Si-N bond scission by aqueous HF in Si(OH)₃-NHSiH₃ (a model cluster for Si3N4), 4 further explicit waters, etchant at 1 mol/L, associative path by ωB97M-V/SMD//B3LYP-D4 (remark: this method missed its lab check; ωB97M-V's Si-N barriers are far below those from measured etch rates) -> gas-phase electronic part of the Gibbs energy barrier at 25 °C -26.9 kJ/mol, continuum solvation part of the Gibbs energy barrier at 25 °C -0.4 kJ/mol, zero-point part of the Gibbs energy barrier at 25 °C 20.4 kJ/mol, thermal enthalpy part of the Gibbs energy barrier at 25 °C -3.7 kJ/mol, entropic (-TΔS) part of the Gibbs energy barrier at 25 °C 61.1 kJ/mol
aqueous oxidation of the Si-Si bond of Si(OH)3-SiH2PH2 (a cluster model of phosphorus-doped silicon) by peracetic acid, 3 further explicit waters, etchant at 1 mol/L, multistep oxidation by ωB97M-V/SMD//B3LYP-D4 (remark: this method missed its lab check) -> gas-phase electronic part of the Gibbs energy barrier at 25 °C -11.7 kJ/mol, continuum solvation part of the Gibbs energy barrier at 25 °C 21.4 kJ/mol, zero-point part of the Gibbs energy barrier at 25 °C 7.2 kJ/mol, thermal enthalpy part of the Gibbs energy barrier at 25 °C -3.1 kJ/mol, entropic (-TΔS) part of the Gibbs energy barrier at 25 °C 61.5 kJ/mol